Calculations on a (001) slab of ScTi3 [Pmmn] (20.9 Å thin film) with PET-OMat-S (machine-learned potential) yield a surface formation energy of 1.4 J/m².

With DFT-r2SCAN, we obtain for Al incorporated on the Ta sublattice in KTaO3 [Pm-3m] (site fraction 1/8) a net spin magnetic moment per cell of 2 μB and a maximum spin magnetic moment on a single atom of 0.229 μB.

Calculations on Ge incorporated on the As sublattice in Ni5SiAs [P4/mmm] (site fraction 1/4) with DFT-r2SCAN yield a substitutional energy of 0.1 eV.

Calculations on a (11-20) slab of LiO [P-6m2] (6.2 Å thin film) with r²SCAN+D4 yield an ionization potential (IP) of 4.0 eV.

With HISS, we obtain for Mo incorporated on the Bi sublattice in Pt2Bi3Te [P-3] (site fraction 1/18) a mean density of states in a window of roughly ±0.4 eV centred on E_F of 0.346 states/eV per atom.

Calculations on the (10-10) surface of HfMoAs [P-62m] (6.1 Å film) with DFT-r2SCAN yield a surface formation energy of 2.1 J/m².

With DFT (LDA), we obtain for Ti6CSb2 [Fm-3m] a mean density of states in a window of roughly ±0.2 eV centred on E_F of 1.040 states/eV per atom.

With DFT-HSE06, we obtain for Cr incorporated on the W sublattice (4-fold site) in La2W3O12 [C2/c] (site fraction 1/6) a calculated largest spacing between adjacent energy levels near the Fermi level of 4.359 eV and a calculated HOMO-LUMO energy gap ΔE_HL of 4.359 eV.

With DFT-r2SCAN, we obtain for Nb incorporated on the vanadium sublattice in V2GaC MAX phase (site fraction 1/16) a lattice parameter a of 2.934 angstrom, a c-axis length of 12.83 angstrom, an average of the 3 shortest interatomic distances from the doping site of 2.128 angstrom and a relative change in volume per atom of 1.566 %.

With DFT (LDA), we obtain for a two-dimensional structure of Ga2SnI6 [R3] (2-layer) a calculated direct band gap of 2.015 eV.

Calculations on N incorporated on the C sublattice (site 3 of 7) in 21R-SiC (dopant: N, 4.76%) with DFT-r2SCAN yield a lattice parameter a of 3.074 angstrom, a c-axis length of 52.72 angstrom, an average of the 4 shortest interatomic distances from the doping site of 1.908 angstrom and a relative change in volume per atom of -0.536 %.

With DFT-HSE06, we obtain for KNb3O8 [P21/m] a calculated largest spacing between adjacent energy levels near the Fermi level of 4.124 eV and a calculated HOMO-LUMO energy gap ΔE_HL of 4.124 eV. When KNb3O8 (Cmcm) is measured, the optical gap is 3.06 eV (solid-state synthesis, photocatalyst powder).

With DFT-r2SCAN, we obtain for Ge incorporated on the Pd sublattice (4-fold site) in Pd2Si [P31m] (site fraction 1/18) a lattice parameter a of 6.572 angstrom, a c-axis length of 3.422 angstrom, an average of the 4 shortest interatomic distances from the doping site of 2.599 angstrom and a relative change in volume per atom of 1.311 %.

Calculations on a neutral B vacancy (site 4 of 6) in Na3B20 [Cmmm] (46-atom cell, B-rich) with DFT-HSE06 (remark: doubtful: it includes the strain energy of another functional's geometry) yield an energy of formation of 3.6 eV.

With DFT-r2SCAN, we obtain for a neutral Ni-on-Yb antisite in YbNi2 [Fd-3m] (24-atom cell, Yb-rich) (remark: doubtful) an energy of formation of 2.3 eV.

With DFT-PBEsol, we obtain for ScZrIn [P63/mmc] a mean density of states in a window of roughly ±0.4 eV centred on E_F of 1.203 states/eV per atom.

Calculations on a (11-20) slab of InZnVF6 [P312] (10.7 Å thin film) with DFT-HSE06 yield an ionization potential (IP) of 6.9 eV.

Calculations on a (11-20) slab of ordered MgSe0.5Te0.5 [R-3m] (8.0 Å thin film) with DFT-HSE06 yield an ionization potential (IP) of 5.5 eV.

Calculations on a neutral Zr-on-Hf antisite (next to 1 C and 5 N) in HfZrCN [P4mm] (48-atom cell, from the pure elements) with PET-OMat-S (machine-learned potential) yield an energy of formation of 0.0 eV.

With r²SCAN+rVV10, we obtain for a neutral vacancy on the O sublattice in AuCoO2 [R-3m] (28-atom supercell, referenced to the pure elements) an energy of formation of 3.3 eV.

Calculations on a (100) slab of tetragonal rutile VO2 (6.8 Å thin film) with DFT-r2SCAN yield an electron work function of 6.0 eV. When VO2 (P21/c) is measured, the work function is 4.81 eV.

Calculations on a (010)-oriented film of TaPt2Si3 (about 9 Å thick, orientation given in the ordered crystal's axes, with hafnium in place of the outermost tantalum) with DFT (LDA) yield a mean density of states in a window of roughly ±0.2 eV centred on E_F of 0.575 states/eV per atom.

Calculations on a (100) film of BaZnTiSe4 (about 12 Å thick (on the ordered crystal's own axes)) with DFT-PBEsol yield an ionization potential (IP) of 5.8 eV.

With DFT-PBEsol, we obtain for a (001) slab of Hf2Zr2C3 [P-1] (5.6 Å thin film) a surface formation energy of 2.2 J/m².